mBEEF gives TiCu₂F₈ (titanium copper fluoride) in #164 a volume per atom of 12.1 Å³ per atom.

DFT-PBEsol predicts that Rb2CaBr4 in C2/m has a volume per atom of 34.3 Å³ per atom.

DFT-PBEsol gives ZnAc₂O₄ (zinc actinium oxide) in #139 (remark: doubtful: it relaxed to a cell whose proportions differ from the given one's by over 8%) a volume per atom of 14.6 Å³ per atom.

SevenNet-l3i5 (machine-learned potential) gives Mn₃FePdNi₅ intermetallic in #25 (remark: doubtful: it relaxed to a cell whose proportions differ from the given one's by over 8%) a volume per atom of 11.8 Å³ per atom.